Computed values

reaction Ru(hfac)2(CO)2(g) + 17 H2(g) → Ru(s) + 6 CO(g) + 6 CH4(g) + 12 HF(g), hfac: hexafluoroacetylacetonate by rev-vdW-DF2 (remark: this method missed its lab check, putting depositions too far uphill) → electronic reaction energy -6.58 eV, reaction free energy with each gas at 1 bar (200 °C) -11.03 eV, reaction free energy with each gas at 1 bar (300 °C) -12.34 eV, reaction free energy with each gas at 1 bar (400 °C) -13.59 eV
one nitrogen atom introduced into the amorphous Ru₃₇Ta₃₇N₂₆ structure, in one cell, at the most stable site, with nearby atoms Ta 2.05, Ta 2.05, Ta 2.09, Ru 2.17 Å away, without zero-point energy by RPBE on rescaled r²SCAN geometries (remark: not checked against measurements; a learned potential made the glass) → solution energy at the most stable site (per atom, from N2 gas) -0.84 eV
hydroxylated hexagonal La₂O₃(0001) (10.0 OH/nm²), Ta atom (in C8H24N4Ta; bonded to 4 N, and to 2 O of the surface) of the adsorbed product of the step O-H* + Ta(NMe2)5 → O-Ta(NMe2)4* + HNMe2, coverage 0.83 × 10¹⁴ cm⁻² by r²SCAN ΔSCF on r²SCAN+rVV10 geometries (remark: not checked against measurements; one of several forms of this termination; the surface is metastable, as it has a lower form; the product may have lower forms; less sure for a transition metal in a compound) → initial-state part of the Ta 4f7/2 shift (relative to Ta bonded to 5 N in gaseous Ta(NMe2)5) -0.24 eV
cubic BN (F-43m) doped with O on 6.25% of the N sites (5.3×10²¹ cm⁻³), periodic dopants in the neutral charge state, lattice vectors of the r2SCAN-relaxed undoped host, spin-orbit effects omitted by LAK on r²SCAN geometries (remark: not checked against measurements) → shift on doping of the lowest level into which the conduction band edge splits -1.173 eV, spectral weight of the lowest level into which the conduction band edge splits 31 %, shift on doping of the second-lowest level into which the conduction band edge splits 0.216 eV, spectral weight of the second-lowest level into which the conduction band edge splits 66 %